We ran r²SCAN+SOC on a Ba-for-Sr substitution (Ba_Sr) in SrNi2Si2N (space group I4/mmm) (sublattice concentration 1/5) and found that its average DOS within approximately ±0.4 eV of the Fermi level is 0.356 states/eV per atom.

We ran DFT (r2SCAN) on V2TiMoO8 (space group Immm) and found that its average DOS within approximately ±0.4 eV of the Fermi level is 0.382 states/eV per atom, its spin polarisation of the electronic states near the Fermi level is 97.17 % and its maximum site-projected spin moment is 1.238 μ_B.

We ran DFT (r2SCAN) on a Li-for-Cu substitution (Li_Cu) in SrNiCuGa (space group R3m) (sublattice concentration 1/8) and found that its average DOS within approximately ±0.4 eV of the Fermi level is 0.537 states/eV per atom.

When a Gd-for-Nb substitution (Gd_Nb) in cubic perovskite BaNbO3 (space group Pm-3m) (sublattice concentration 1/7) is calculated with DFT (r2SCAN), the average DOS within approximately ±0.4 eV of the Fermi level is 0.225 states/eV per atom, the spin polarisation of the electronic states near the Fermi level is -0.09 %, the total magnetization of the cell is 6.96 μ_B and the maximum site-projected spin moment is 6.884 μ_B.

We ran hybrid DFT (HSE06) on a S-for-P substitution (S_P) in In2PSb (space group P3m1) (sublattice concentration 1/9) and found that its average DOS within approximately ±0.4 eV of the Fermi level is 0.105 states/eV per atom.

We ran DFT (r2SCAN) on a Ge-for-Pt substitution (Ge_Pt) in L12 FePt3 (sublattice concentration 1/24) (remark: not the ground state) and found that its average DOS within approximately ±0.4 eV of the Fermi level is 0.766 states/eV per atom, its spin polarisation of the electronic states near the Fermi level is -42.40 %, its total magnetization of the cell is 37.49 μ_B and its maximum site-projected spin moment is 3.604 μ_B.

We ran DFT-PBEsol on neutral interstitial Zr (Zr_i) in Zr6Al2P (space group P-62m) (27-atom simulation cell) and found that its average DOS within approximately ±0.4 eV of the Fermi level is 0.896 states/eV per atom.

When Y2TaPd9 (space group P4/mmm) is calculated with r²SCAN-L, the average DOS within approximately ±0.4 eV of the Fermi level is 0.183 states/eV per atom.

We ran DFT-PBEsol on Cu2ZrTe3 (space group C2/m) and found that its average DOS within approximately ±0.4 eV of the Fermi level is 0.156 states/eV per atom.

When TiFePd4 (space group Cmmm) is calculated with DFT-PBEsol, the average DOS within approximately ±0.4 eV of the Fermi level is 0.765 states/eV per atom, the spin polarisation of the electronic states near the Fermi level is -42.28 % and the maximum site-projected spin moment is 2.644 μ_B.

When neutral H in an interstitial position (H_i) in Sr5Tl3 (space group Fmmm) (32-atom simulation cell) is calculated with DFT-PBEsol, the average DOS within approximately ±0.4 eV of the Fermi level is 1.068 states/eV per atom.

We ran DFT (r2SCAN) on a neutral Ta-site vacancy (V_Ta) (site 2 of 2) in TiTa2Nb3C3 (space group R3) (36-atom simulation cell) and found that its average DOS within approximately ±0.4 eV of the Fermi level is 0.553 states/eV per atom.

We ran HSEsol on C substituting for N (site 3 of 3) in Nb2Mo3N5 (space group P-6m2) (1 in 20) and found that its average DOS within approximately ±0.4 eV of the Fermi level is 0.340 states/eV per atom.

When CaMg3Zn8 (space group Cm) is calculated with r²SCAN+SOC, the average DOS within approximately ±0.4 eV of the Fermi level is 0.284 states/eV per atom.

When Sc6Se2S3 (space group C2/m) is calculated with DFT (r2SCAN), the average DOS within approximately ±0.4 eV of the Fermi level is 0.523 states/eV per atom.

When NbNi5 (space group F-43m) is calculated with DFT (r2SCAN), the average DOS within approximately ±0.4 eV of the Fermi level is 0.889 states/eV per atom.

We ran DFT (r2SCAN) on a neutral O vacancy in Ba2LuIrO6 (space group Fm-3m) (30-atom cell) and found that its average DOS within approximately ±0.4 eV of the Fermi level is 0.285 states/eV per atom, its spin polarisation of the electronic states near the Fermi level is -86.94 %, its total magnetization of the cell is 6 μ_B and its maximum site-projected spin moment is 1.101 μ_B.

When a neutral Se-on-Zr antisite (Se_Zr) in WC-type ZrSe (space group P-6m2) (54-atom simulation cell) is calculated with BEEF-vdW, the average DOS within approximately ±0.4 eV of the Fermi level is 0.296 states/eV per atom.

When a neutral Mo vacancy in Be12Mo (space group I4/mmm) (52-atom cell) is calculated with DFT (r2SCAN), the average DOS within approximately ±0.4 eV of the Fermi level is 0.165 states/eV per atom.

When neutral interstitial Zr (Zr_i) in Zr4GaSnN2 (space group P-6m2) (32-atom simulation cell) is calculated with hybrid DFT (HSE06), the average DOS within approximately ±0.4 eV of the Fermi level is 0.381 states/eV per atom.

We ran SOGGA11 on a neutral La-on-Cu antisite (La_Cu) (6-fold site) in LaCu7O12 (space group Im-3) (40-atom simulation cell) and found that its average DOS within approximately ±0.4 eV of the Fermi level is 0.358 states/eV per atom.

When Hf substituting for Sr in SrMgAuAg (space group R3m) (1 in 13) is calculated with MS-PBEl, the average DOS within approximately ±0.4 eV of the Fermi level is 0.458 states/eV per atom.

When Co substituting for Ag in phi-AgIn2 (space group I4/mcm) (1 in 8) is calculated with hybrid DFT (HSE06) (remark: doubtful: the k-mesh, or the interpolation on it, may be too coarse), the average DOS within approximately ±0.4 eV of the Fermi level is 0.347 states/eV per atom.

When a neutral Zn-on-S antisite (Zn_S) (next to 3 Al and 1 Zn) in ZnAl5S8 (space group I-4m2) (28-atom simulation cell) is calculated with r²SCAN+D4, the average DOS within approximately ±0.4 eV of the Fermi level is 0.171 states/eV per atom.